{"compound": "NaCl-type calcium monotelluride", "method": "DFT-PBE", "remark": "without LO-TO splitting", "highest phonon wavenumber at q = 0 (without LO–TO splitting) [cm-1]": 150}